DFT results

Ti2CoAuP2 (space group Pmn21) was studied in PW91 (remark: doubtful: it includes the strain energy of another functional's geometry), where its E_form equals -0.68 eV per atom.
cadmium chloride (space group R3̄m) (+1.5% uniaxial strain along [1-100], other dimensions held) was studied in PET-OMat-S+D3(BJ) (machine-learned potential), where its E(ε) − E(0) equals 0.890 meV per atom and its σ_uniaxial (tensile > 0) equals 0.751 GPa.
GaInNSb (space group P222₁) was studied in DFT-PBE, where its density equals 5.920 g/cm^3, its average distance from each atom to its closest neighbor equals 2.299 Å, its length of lattice vector a equals 5.075 Å, its lattice parameter b equals 6.995 Å, its unit-cell edge length c equals 5.062 Å and its ⟨d⟩ from the N site to its 4 NNs equals 2.134 Å.
Within PET-OMAD-S (machine-learned potential), IrPt2Te6 (space group C2/m) is found to have an E_form of -0.34 eV per atom.
MnCaC₂O₆ (space group R3̄) was studied in mBJ, where its calculated electronic band gap equals 4.43 eV.
SnNbTe₄ (space group P3m1) was studied in rVV10, where its density of states within about 0.2 eV of the Fermi energy equals 0.872 states/eV per atom.
Within DFT-PBEsol, CaCu5-type Cu₅Sr (-3% biaxial strain in the (0001) plane) is found to have a lowest optical phonon frequency at Γ (imaginary shown as negative) of 81.58 1/cm.
Within SevenNet-0 (machine-learned potential), CuAgLiS₂ (space group C2/m) is found to have an E_form of -0.27 eV per atom.
Within DFT-r2SCAN, Nb₂Mn₃O₈ (space group C2/c) is found to have a largest local magnetic moment (spin contribution) of 4.460 μB.
Within DFT-PBE, Cs2RbI3 (space group I4/mmm) (+1.5% uniaxial strain along [001]) (remark: without LO-TO splitting) is found to have a highest Γ-point phonon frequency of 62 1/cm.
Within PBE+D3(BJ), Be2BiI (space group P3m1) is found to have a volume per atom of 25.2 Å3/atom.
Within GFN1-xTB (tight binding), SiGe3 (space group P-4m2) (+2.4% biaxial strain in the (001) plane) is found to have a volume per atom of 24.3 Å3/atom.